* LaYP2 (R-3m), (10-10) surface, 10.6 Å film: DFT (PBEsol) average DOS within approximately ±0.2 eV of the Fermi level 0.357 states/eV per atom
* Ta5Mn4Fe (110) surface (P4/mmm), 8.6 Å film: r2SCAN meta-GGA average DOS within approximately ±0.2 eV of the Fermi level 0.677 states/eV per atom, electron spin polarization in an energy window around EF -11.45 %, maximum spin magnetic moment on a single atom 2.921 Bohr magnetons
* Sc4ZnC2Bi (P-6m2), (11-20) surface, 6.7 Å film: r2SCAN meta-GGA average DOS within approximately ±0.2 eV of the Fermi level 0.331 states/eV per atom
* Sc4InGeC2 (P-6m2): DFT (PBEsol) average DOS within approximately ±0.2 eV of the Fermi level 0.465 states/eV per atom, VRH shear modulus G 65.69 GPa, polycrystalline Young's modulus (Hill) 161.2 GPa, elastic stiffness constant C11 201.3 GPa, elastic stiffness constant C12 60.46 GPa, elastic stiffness constant C13 40.17 GPa
* Ca2Pt2Ge (Fdd2): optB88-vdW average DOS within approximately ±0.2 eV of the Fermi level 0.407 states/eV per atom
* MoPt2Si2Ge, thin film exposing the (010) face, about 9 Å thick (on the ordered crystal's own axes), with Ni for the outermost Si: HSE12s average DOS within approximately ±0.2 eV of the Fermi level 0.376 states/eV per atom
* TiTaNbIr (110) surface (F-43m), 11.2 Å film: HSE06 hybrid DFT average DOS within approximately ±0.2 eV of the Fermi level 0.631 states/eV per atom
* TiNb2C2 (110) surface (C2/c), 17.8 Å film: vdW-DF-cx average DOS within approximately ±0.2 eV of the Fermi level 0.559 states/eV per atom
* Pd2AsSe (001) surface (P2_1/c), 8.5 Å film: DFT (PBEsol) average DOS within approximately ±0.2 eV of the Fermi level 0.508 states/eV per atom
* MgHfZrPd (P4mm), (110) surface, 11.5 Å film: HSE06 hybrid DFT average DOS within approximately ±0.2 eV of the Fermi level 0.601 states/eV per atom
* ZrTiSi4 (010) surface (P-1), 10.0 Å film: DFT (PBEsol) average DOS within approximately ±0.2 eV of the Fermi level 0.503 states/eV per atom
* CoNiB (010) surface (Fdd2), 4.6 Å film: HSE06 hybrid DFT average DOS within approximately ±0.2 eV of the Fermi level 0.239 states/eV per atom, electron spin polarization in an energy window around EF -0.54 %, maximum spin magnetic moment on a single atom 1.532 Bohr magnetons
* CaPd4In2 (101) surface (I4/mcm), 11.6 Å film: HSE06 hybrid DFT average DOS within approximately ±0.2 eV of the Fermi level 0.354 states/eV per atom
* Fe5Rh (100) surface (C2/m), 8.6 Å film: r2SCAN meta-GGA average DOS within approximately ±0.2 eV of the Fermi level 0.586 states/eV per atom, electron spin polarization in an energy window around EF -56.85 %, maximum spin magnetic moment on a single atom 3.280 Bohr magnetons
* LaPtGa2Al (Imm2): HSE06 hybrid DFT average DOS within approximately ±0.2 eV of the Fermi level 0.384 states/eV per atom
* Pd2AuAgSn4 (10-10) surface (P-3m1), 10.8 Å film: r2SCAN meta-GGA average DOS within approximately ±0.2 eV of the Fermi level 0.456 states/eV per atom
* RuIr3 (11-20) surface (R-3m), 5.4 Å film: DFT (PBEsol) average DOS within approximately ±0.2 eV of the Fermi level 1.332 states/eV per atom
* HfVO4 (001) surface (P2_1/c), 9.7 Å film: DFT (PBEsol) average DOS within approximately ±0.2 eV of the Fermi level 0.372 states/eV per atom, electron spin polarization in an energy window around EF 100 %, maximum spin magnetic moment on a single atom 0.980 Bohr magnetons
* TaW2S6 (Cm), sheet, 1 layer: EV93 average DOS within approximately ±0.2 eV of the Fermi level 0.317 states/eV per atom
* ZnInSn (F-43m), (110) surface, 18.6 Å film: HSE06 hybrid DFT average DOS within approximately ±0.2 eV of the Fermi level 0.404 states/eV per atom
* Ca3PdAl3Ge2 (10-10) surface (P-62m), 6.0 Å film: r2SCAN meta-GGA (remark: doubtful) average DOS within approximately ±0.2 eV of the Fermi level 0.930 states/eV per atom
* BaCu2Al (10-10) surface (P6_3/mmc), 11.1 Å film: HSE06 hybrid DFT (remark: doubtful) average DOS within approximately ±0.2 eV of the Fermi level 0.355 states/eV per atom
* Fe2TlS2 (I4/mmm): BEEF-vdW average DOS within approximately ±0.2 eV of the Fermi level 0.307 states/eV per atom
* V2CrMn (Fm-3m): HSE06 hybrid DFT average DOS within approximately ±0.2 eV of the Fermi level 0.594 states/eV per atom, average electron speed at the Fermi level 5.217 10⁵ m/s